Calculated properties

## HfSiC$_{2}$ (space group No. 186)
PBEsol results
formation energy: -0.02 eV/atom

## BaAl$_{3}$Si (space group No. 107), on the lattice of BaGa3Si
r2SCAN results
computed band gap: 0.00 eV

## InGa$_{3}$Sb$_{3}$As (space group No. 25), +1.5% uniaxial strain along [100]
MACE-MPA-0 (machine-learned potential) results
lowest optical phonon at the zone centre (negative if imaginary): 45.00 cm⁻¹

## TiNi$_{2}$ (space group No. 227), +1.6% uniaxial strain along [001], other dimensions held
HSE06 results
remark: without LO-TO splitting
highest zone-center phonon frequency: 406 cm-1

## PtAu$_{2}$Cu (space group No. 65)
PBEsol results
bulk modulus: 199 GPa

## Ba$_{2}$CdCu (space group No. 160)
HSE06 results
computed band gap: 0.00 eV

## ZrPd$_{2}$P$_{2}$ (space group No. 164)
PBEsol results
volume: 16.1 Å³/atom

## Al$_{4}$Se$_{3}$SCl$_{4}$ (space group No. 1)
r2SCAN+D3(BJ) results
hole mass (harmonic mean over directions): 1.230 m_e
highest zone-centre vibration of the computed cell: 566.0 cm⁻¹
energy of mixing from AlSCl and AlSeCl in the C2/m structure: 1.900 meV/atom

## RbAgF$_{2}$ (space group No. 166)
BEEF-vdW results
formation energy: -2.00 eV/atom

## Ag$_{2}$CdGeSe$_{3}$Te (space group No. 8), -0.8% biaxial strain in the (010) plane
r2SCAN results
lowest optical phonon at the zone centre (negative if imaginary): 22.57 cm⁻¹

## Be$_{3}$Cd$_{2}$Zn$_{2}$Te$_{7}$ (space group No. 160)
r2SCAN+D4 results
remark: doubtful: it includes the strain energy of another functional's geometry
formation energy: -0.45 eV/atom

## zirconium orthogermanate (space group No. 141), -0.5% biaxial strain in the (001) plane
optB88-vdW results
energy relative to the unstrained cell: 0.624 meV/atom
mean in-plane stress, positive in tension: -1.688 GPa